Compound, Symmetry, Case, Theory, Remark, Result
SrAgBi, "P6₃mc, #186", -, GGA-PBEsol, -, elastic stiffness c44 30.38 GPa; Poisson's ratio (Voigt–Reuss–Hill average) 0.251; longitudinal wave velocity of the polycrystalline aggregate 2.986 km/s; polycrystalline shear wave velocity 1.722 km/s; θD from the mean sound velocity 186.9 K
BaCa2Mg, P4mm, -, GGA-PBEsol, -, elastic stiffness c33 17.85 GPa; elastic stiffness c44 16.65 GPa; Poisson's ratio (Voigt–Reuss–Hill average) 0.285; longitudinal wave velocity of the polycrystalline aggregate 3.356 km/s; polycrystalline shear wave velocity 1.841 km/s; θD from the mean sound velocity 179.0 K
WAl₅, "P6₃22, #182", -, r²SCAN, -, formation energy from the elements -0.18 eV/atom
TaTiSi₄, "F222, #22", superlattice with a 1 + 1 repeat, SOGGA, -, computed electronic band gap 0.00 eV
AgAuAl₂, "Pm, #6", superlattice with a 1 + 1 repeat, GGA-PBEsol, -, computed electronic band gap 0.00 eV
Fe₂Pt₃Ni, "P4/mmm, #123", -, GGA-PBEsol, -, net magnetic moment μ 1.22 μ_B/atom
A15 V3Ir, Pm-3n, -, GGA-PBEsol, -, formation energy from the elements -0.50 eV/atom
Ti₄Cu₃Ni₃, "Cmme, #67", superlattice with a 2 + 2 repeat, GGA-PBEsol, -, ρ 7.170 g/cc; mean nearest-neighbour distance 2.468 angstrom; unit cell dimension a 4.366 angstrom; cell parameter along the b axis 13.50 angstrom; unit cell dimension c 8.772 angstrom; mean Cu–neighbor distance (14 nearest neighbors) 2.746 angstrom
ordered Cr₂Al₀.₅Ga₀.₅, "P4/mmm, #123", superlattice with a 1 + 1 repeat, r²SCAN, doubtful, ρ 6.280 g/cc; mean nearest-neighbour distance 2.560 angstrom; unit cell dimension a 3.022 angstrom; unit cell dimension c 8.824 angstrom; mean Al–neighbor distance (14 nearest neighbors) 2.779 angstrom; mean Ga–neighbor distance (14 nearest neighbors) 2.776 angstrom
MgPbBi₂, "P4/mmm, #123", -, GGA-PBEsol, -, formation energy from the elements -0.05 eV/atom
BaSr₂TeSe₂, "Cc, #9", -, HSE06, -, computed electronic band gap 2.70 eV
VMoGe4, Cmmm, 1 + 1 superlattice, LDA, -, D(E) averaged from about 0.4 eV below to about 0.4 eV above EF 0.380 states/eV per atom
MnCrB₄, "P6/mmm, #191", superlattice with a 2 + 2 repeat, GGA-PBEsol, -, ρ 5.637 g/cc; mean nearest-neighbour distance 1.886 angstrom; unit cell dimension a 2.960 angstrom; unit cell dimension c 11.66 angstrom; mean Cr–neighbor distance (12 nearest neighbors) 2.256 angstrom; mean Mn–neighbor distance (12 nearest neighbors) 2.237 angstrom
BaSrMg2O8, C2, 1 + 1 superlattice, HSE06, -, ρ 4.313 g/cc; mean nearest-neighbour distance 1.756 angstrom; unit cell dimension a 6.546 angstrom; cell parameter along the b axis 3.884 angstrom; unit cell dimension c 12.17 angstrom; conventional-cell β 92.45 degrees
TaMo₃, "P4/mmm, #123", -, GGA-PBEsol, -, volume per atom 15.8 Å^3/atom
Ti₂Cr, "I4/mmm, #139", -, AM05, doubtful: it includes the strain energy of another functional's geometry, formation energy from the elements 0.07 eV/atom
Ca₆Mg₂CN, "P4/mmm, #123", superlattice with a 2 + 2 repeat, optB88-vdW, -, computed electronic band gap 0.00 eV
K₂Au₄AsP, "I4̄, #82", superlattice with a 1 + 1 repeat, SCAN, -, average electron effective mass 0.30 m_0
La₂ZrTiSiGe, "P222, #16", superlattice with a 2 + 2 repeat, MACE-MPA-0 (machine-learned potential), -, Voigt–Reuss–Hill shear modulus 26.18 GPa; VRH-averaged elastic modulus E 67.90 GPa; Poisson's ratio (Voigt–Reuss–Hill average) 0.297; longitudinal wave velocity of the polycrystalline aggregate 3.872 km/s; polycrystalline shear wave velocity 2.081 km/s; θD from the mean sound velocity 240.8 K
LuScNAs, "P2/m, #10", superlattice with a 1 + 1 repeat, HSE06, doubtful: it includes the strain energy of another functional's geometry, formation energy from the elements -1.55 eV/atom
NbNi₂, "Immm, #71", -, PBEsol+DMFT, -, max. long-lived d moment (PM state) 0.074 μB; max. instantaneous d moment 1.750 μB; mass enhancement factor 1.311
MoWAg₂CuAl₃, "Pm, #6", superlattice with a 2 + 2 repeat, PET-MAD-S 1.6 (machine-learned potential), -, bulk modulus B 159 GPa
CoIr2PdSi4, Pm, -, SevenNet-l3i5 (machine-learned potential), -, Voigt–Reuss–Hill shear modulus 42.83 GPa; VRH-averaged elastic modulus E 118.5 GPa; frequency of the highest optical mode at Γ in the computed cell 413.7 cm⁻¹; Poisson's ratio (Voigt–Reuss–Hill average) 0.383; longitudinal wave velocity of the polycrystalline aggregate 4.806 km/s; polycrystalline shear wave velocity 2.090 km/s
CdHgC₂N₄, "P3̄m1, #164", superlattice with a 3 + 3 repeat, GGA-PBEsol, -, formation energy from the elements 0.28 eV/atom